DFT results

r²SCAN run on hexagonal AlInO₃ (P6₃/mmc, #194) finished: lowest zone-center optical phonon frequency (negative if imaginary) = 96.46 cm^-1
SevenNet-l3i5 (machine-learned potential) run on tetragonal Ni₅PtMn₂ (P4/mmm, #123) finished: lowest zone-center optical phonon frequency (negative if imaginary) = 105.1 cm^-1
GGA-PBEsol run on SnVS₄, 2D form, in the unit cell of NbSnS₄ finished: lowest zone-center optical phonon frequency (negative if imaginary) = -181.0 cm^-1
Stillinger-Weber (force field) run on CdHgZn2S4 (P3m1), +2.4% biaxial strain in the (0001) plane, other dimensions held finished: lowest zone-center optical phonon frequency (negative if imaginary) = 35.24 cm^-1
PET-OMAD-S (machine-learned potential) run on tetragonal SnSi₅Ge₆ (P-4m2, #115) finished: lowest zone-center optical phonon frequency (negative if imaginary) = 43.59 cm^-1
GGA-PBE run on cubic TiZrBa₂O₆ (Fm-3m, #225) (remark: doubtful) finished: lowest zone-center optical phonon frequency (negative if imaginary) = 83.97 cm^-1
Stillinger-Weber (force field) run on zinc-blende cadmium telluride (F-43m, #216), +1.6% uniaxial strain parallel to [001] finished: lowest zone-center optical phonon frequency (negative if imaginary) = 167.9 cm^-1
LDA run on carbon (C), 2D form, +3% uniaxial strain along the shortest lattice vector, other dimensions fixed finished: lowest zone-center optical phonon frequency (negative if imaginary) = 895.3 cm^-1
rigid-ion Morse (force field) run on trigonal calcium zirconate (CaZrO₃) (P3m1, #156), +2% (0001) biaxial strain, out-of-plane dimension fixed finished: lowest zone-center optical phonon frequency (negative if imaginary) = 165.3 cm^-1
rigid-ion Morse (force field) run on orthorhombic SnGeSi₂O₈ (Cmm2, #35) finished: lowest zone-center optical phonon frequency (negative if imaginary) = -47.87 cm^-1
GGA-PBEsol run on tetragonal AlGaSb₂ (P-4m2, #115) finished: lowest zone-center optical phonon frequency (negative if imaginary) = 55.74 cm^-1
PBE+D3 run on tetragonal barium disulfide (BaS₂) (I4/mmm, #139) finished: lowest zone-center optical phonon frequency (negative if imaginary) = 60.07 cm^-1